Q: What does r2SCAN + Boltzmann transport with a constant mean free path give for Pb3La5P (P63/mcm) (structure optimized with r2SCAN) (remark: not checked against measurements; its Fermi surface is small, so slight doping could change this greatly)?
A: The three-axis average of the transverse orbital MR at a field-mean free path product of 100 T nm is 8.1 %, the three-axis average of the transverse orbital MR at a field-mean free path product of 1000 T nm is 260 %, the longitudinal orbital magnetoresistance Δρ/ρ at Bℓ = 100 T nm, averaged over three axes is 2.4 % and the longitudinal orbital magnetoresistance Δρ/ρ at Bℓ = 1000 T nm, averaged over three axes is 19 %.

Q: What does r²SCAN give for the As_Si–C_Si center in quartz (silicon(IV) oxide) (P3221) (charge +1, C1 symmetry, atom: the defect's C, with 3 O as neighbours)?
A: The largest wavenumber from the one-atom partial Hessian (rest of the lattice frozen) is 1303 cm-1, the Einstein wavenumber along the intermediate principal axis (all other atoms fixed) is 1270 cm-1 and the lowest principal Einstein frequency of the atom with the rest of the lattice held fixed is 604 cm-1.

Task: estimate the r2SCAN+rVV10 result for the rock-salt phase of AlN containing 8.33 at.% Mg (cation basis) and 8.33 at.% O (anion basis) (no applied stress, one SQS realization with cell contents Al44Mg4N44O4).
Answer: cell volume normalized per cation site 16.63 Å^3

Task: estimate the optB88-vdW on rev-vdW-DF2 geometries result for an ordered monolayer of the phosphonic acid C11H25O3P (R-PO(OH)2 → RPO3H* + ½ H2, R = undecyl) on clean ruthenium (0001) surface (areal density 3.97 nm⁻², 1-molecule supercell) (remark: this kind of calculation missed its lab check; such changes were mostly too negative; noisy by about 0.05 eV).
Answer: work function shift ΔΦ on coating -2.46 eV

Task: estimate the optB88-vdW on rev-vdW-DF2 geometries result for an ordered monolayer of the sulfonic acid C18H38O3S (R-SO3H → RSO3* + ½ H2, R = octadecyl) on clean cobalt (0001) surface (areal density 3.81 nm⁻², 1-molecule supercell) (remark: not checked against measurements; noisy by about 0.05 eV).
Answer: work function of the unfunctionalized surface 5.24 eV

Task: estimate the r2SCAN ΔSCF result for an O atom (neighbours Ga at 1.82 Å (which has 4 O), Ga at 1.89 Å (5 O), Zn at 2.01 Å (5 O)) in InGaZnO4 in a low-density amorphous state at 5.53 g/cm³ (defect-free quenched configuration #6) (remark: not checked against measurements; a learned potential made the glass).
Answer: O 1s core-level shift (CLS) from the mean O binding energy in the pristine film -0.26 eV

Task: estimate the PBEsol + a wind-force scattering model result for the exchange of a host Re atom with a neighboring Re vacancy in AlRe2 (I4/mmm) (jump distance 2.62 Å, fractional displacement (-0.5, 0.5, -0.16)) (remark: the same calculation in r2SCAN missed its lab check; not relaxed in its magnetic state; its sign is often wrong in transition metals).
Answer: electron-wind parameter K = ρZ_wind for I ∥ jump vector, counted negative when the wind drives the atom along the electron flow -279 μΩ-cm

Q: What does r2SCAN ΔSCF on r2SCAN+rVV10 geometries give for an In atom (in CH5InN; bonded to N and C, and to 3 N of the surface) of the adsorbed product of the step N-InMe2* + NH3 → N-InMe(NH2)* + CH4 (earlier: InMe3 binds at N-H and loses Me as CH4) on (0001) surface of β-Si3N4 with NH2 and NH coverages of 6.0 and 6.0 nm⁻² (surface concentration Γ = 0.67 nm⁻²) (remark: its lab check passed, but had no case like this; its calibration, in a metal, may not carry over; the product may have lower forms)?
A: The In 3d5/2 XPS binding energy referred to the vacuum level of the surface before adsorption and calibrated to a single measured peak is 448.01 eV.

Task: estimate the CCSD(T)//ωB97X-D3(BJ) result for the gas-phase dissociative ionization e⁻ + OsOF → OsO + F⁺ + 2 e⁻ (remark: not checked against measurements; some of this molecule's thresholds have a large triples correction; a ground state's spin is unsure; lacks the spin-orbit correction).
Answer: thermochemical threshold at 0 K 22.88 eV

Task: estimate the HSE06 at r2SCAN's lattice result for the P_Si–V_Si center in 4H-carborundum (4H polytype, charge 0, Cs symmetry, atom: the defect's P, with 4 C as neighbours) (remark: the ground state's spin is unsure).
Answer: largest wavenumber from the one-atom partial Hessian (rest of the lattice frozen) 527 cm-1

Q: What does r²SCAN give for a freestanding 1.15-nm-thick (111)-oriented thin film of Ta (elemental tantalum) (Im-3m) (12-layer slab at 300 K, current in the [10-1] direction) (remark: not checked against measurements; magnetic here, unlike the bulk, perhaps spuriously; functionals differ widely on its moments)?
A: The Sharvin conductance per unit width is 5.98 G₀/nm, the ballistic conductance normalised to cross-sectional area is 0.404 ×10¹⁵ S/m², the per-area ballistic conductance ratio (G/A)/(G/A)_bulk is 0.238, the σ/σ_bulk in the constant relaxation time approximation with τ = τ_bulk is 0.0881 and the percentage of ballistic conductance from the spin channel that dominates transport is 50 %.

Task: estimate the CCSD(T)//ωB97X-D3(BJ) result for the gas-phase ion-pair formation e⁻ + GeHI3 → GeI3⁺ + H⁻ + e⁻ (remark: not checked against measurements).
Answer: thermochemical threshold at 0 K 9.84 eV

Q: What does HSE06 give for As_In in c-diindium trioxide (at the 8a Wyckoff position, CN = 6 (O), d_avg = 2.18 Å, Δμ_i = 0 for all exchanged species, referenced to the pure elements) (remark: a lower state may be missing; not checked against measurements)?
A: The defect formation energy with E_F halfway between the VBM and CBM is -0.10 eV, the lowest-formation-energy charge state at midgap is 2 e and the formation energy in the +2 charge state with the Fermi level at the valence band maximum is -2.70 eV.

Q: What does ωB97M-V//ωB97X-D3(BJ) give for gaseous Se(SiMe3)2 (name: bis(trimethylsilyl)selenium) (remark: the ion is at best metastable)?
A: The Si 3p contribution to the orbital occupied by the extra electron at the optimized anion geometry is 38 %, the Se 4p contribution to the orbital occupied by the extra electron at the optimized anion geometry is 26 %, the Si 3s contribution to the orbital occupied by the extra electron at the optimized anion geometry is 16 %, the H 1s contribution to the orbital occupied by the extra electron at the optimized anion geometry is 6 %, the C 2p contribution to the orbital occupied by the extra electron at the optimized anion geometry is 6 % and the fraction of the relaxed anion's excess-electron orbital outside the occupied free-atom shells is 5 %.

Q: What does B3LYP-D4/C-PCM give for the aqueous cleavage of the Si-C bond of Si(OSiH3)(OH)2-CH3 (a cluster model of a low-k organosilicate) by HF2⁻ (3 further explicit waters, etchant at 1 mol/L, associative path) (remark: this method missed its lab check)?
A: The Gibbs free energy rise ΔG (25 °C, between the two barrier-defining points of ωB97M-V) is 180.4 kJ/mol.

Task: estimate the RPBE//rev-vdW-DF2 result for the reaction CCCC* → CCC* + C* on Si-terminated PtSi(011) (axes b < a < c) (remark: not checked against measurements; the surface itself rearranges).
Answer: ΔE_rxn (species adsorbed separately) 2.30 eV